DFT results

Calculations on Pd₃NiO₆ (No. 55) with r²SCAN+U with the gap of HSE06, with independent particles yield a k (film, λ = 365 nm) of 2.02 and a Re(ñ) of the film at 365 nm of 3.35.

Calculations on ZnYSi (No. 194) with r²SCAN, with independent particles yield a k (film, λ = 365 nm) of 1.98 and a Re(ñ) of the film at 365 nm of 2.95.

With r²SCAN with the gap of HSE06, with independent particles, we obtain for Ga₂Ni₄Hf₄SbAs (No. 5) a k (film, λ = 365 nm) of 2.51 and a Re(ñ) of the film at 365 nm of 4.01.

With r²SCAN with the gap of HSE06, with independent particles, we obtain for Sc3Hf4Ir4Pt3Sb7 (R3m) a k (film, λ = 365 nm) of 2.40 and a Re(ñ) of the film at 365 nm of 4.15.

With r²SCAN, with independent particles, we obtain for Ba₂O (No. 129) a k (film, λ = 365 nm) of 0.64 and a Re(ñ) of the film at 365 nm of 0.94.

Calculations on Al₄Mg₂Ca₃Si₄P₂ (No. 12) with r²SCAN, with independent particles yield a k (film, λ = 365 nm) of 2.68 and a Re(ñ) of the film at 365 nm of 3.71.

With r²SCAN with the gap of HSE06, with independent particles, we obtain for Rh₂ZrHfSb₂ (No. 115) a k (film, λ = 365 nm) of 3.01 and a Re(ñ) of the film at 365 nm of 4.16.

With r²SCAN, with independent particles, we obtain for In₂Sc₂Te₃Se (No. 166) a k (film, λ = 365 nm) of 2.53 and a Re(ñ) of the film at 365 nm of 3.47.